Computed values

Task: estimate the GAM result for a neutral missing gallium atom (site 5 of 5) in InGa₅As₃Sb₃ (Pmm2, No. 25) (24-atom cell, chemical potentials of the pure elements).
Answer: formation energy 2.87 eV